Calculated properties

- low-density amorphous InGaZnO4 (4.75 g/cm³), O atom (bonded to 2 In and 1 Ga at 1.86 to 2.13 Å), defect-free, quenched sample 8: r2SCAN with semicore states (remark: such values missed their lab check; a learned potential made the glass) oxygen-17 quadrupolar coupling C_Q 4.84 MHz